Calculations on W-doped Σ11 (332)[11̄0] symmetric tilt grain boundary in fcc Cu (solute on the Cu site 1.1 Å away from the interface plane, boundary area of 1.20 nm² per solute atom) with DFT (r2SCAN) (remark: this method missed its lab check) yield a solute binding energy relative to a substitutional site in bulk Cu, negative if bound of -0.06 eV.